Crystal & Space group & System & Functional & Plasma frequency of the conduction electrons [eV] \\
\hline
Ba2Th3N4 & P-3m1 & - & r²SCAN, from the optical spectrum & 3.67 \\
Sc4ON3 & Pm-3m & - & r²SCAN, from the optical spectrum & 4.54 \\
Hf$_{2}$N$_{2}$Cl & P$\bar{3}$m1 & - & r²SCAN, from the optical spectrum & 3.20 \\
K$_{2}$Cs$_{2}$O & Cmcm & wavelength: 633, thickness: 10 & r²SCAN, from the optical spectrum & 1.26 \\
Ti5GeN4 & P63/mmc & - & r²SCAN, from the optical spectrum & 3.34 \\
A15 Nb$_{3}$Sb & - & wavelength: 633, thickness: 10 & PBEsol, from the optical spectrum & 2.46 \\
Ag$_{2}$LaCaO$_{4}$ & P4/mmm & wavelength: 633, thickness: 10 & PBEsol, from the optical spectrum & 3.91 \\
KTe$_{2}$ & Imm2 & - & r²SCAN, from the optical spectrum & 3.88 \\
TiWN2 & P4/mmm & - & r²SCAN, from the optical spectrum & 8.89 \\
LaCaSiI$_{3}$ & P$\bar{3}$m1 & - & r²SCAN, from the optical spectrum & 2.22 \\
Mo$_{2}$W$_{2}$TlNa$_{2}$O$_{12}$ & P4$_{2}$/nnm & wavelength: 555, thickness: 200 & PBEsol, from the optical spectrum & 4.79 \\
Sr3LaGe4O12 & Im-3m & - & r²SCAN+rVV10, from the optical spectrum & 3.43 \\